DFT results

Crystal  Space group  Method  Sc 3d partial density of states at the Fermi level per eV per Sc atom  Zr 4d partial density of states at the Fermi level per eV per Zr atom  In 5s partial density of states at the Fermi level per eV per In atom  In 5p partial density of states at the Fermi level per eV per In atom
ScMgZrIn  Pmmm  r²SCAN  0.67  0.76  0.004  0.23